DFT results

rutile SnO2 (P42/mnm), N on O's site next to a vacancy of O, in its lowest form at each charge by HSE06 (remark: the supercell may bias an open shell's anisotropy; not checked against measurements) -> ΔE^f (q = +2, E_F = E_v, hydrostatic, ΔV/V_0 = -1.5%) 72 meV, ΔE^f (q = +2, E_F = E_v, hydrostatic, ΔV/V_0 = +1.5%) -82 meV, formation enthalpy change of the defect in charge state +2 with -2% equibiaxial strain in the (001) plane, Fermi energy at the valence-band edge -21 meV, formation enthalpy change of the defect in charge state +2 with +2% equibiaxial strain in the (001) plane, Fermi energy at the valence-band edge -64 meV, change in defect formation energy at -1% strain under uniaxial stress along [100], charge state +2, Fermi level at the VBM -4 meV, change in defect formation energy at +1% strain under uniaxial stress along [100], charge state +2, Fermi level at the VBM -11 meV
α-quartz silica (No. 154), v_Si-H_i associate, charge 0, spin 1/2, about C1 symmetry, nucleus: Si with 4 O at 1.60 to 1.61 Å, 4.09 Å from the atom with the most spin by HSE06 (remark: the isotropic part lacks core polarization) -> ²⁹Si isotropic hyperfine coupling constant -0.35 MHz, anisotropic ²⁹Si hyperfine constant b (A∥ = a + 2b) -0.24 MHz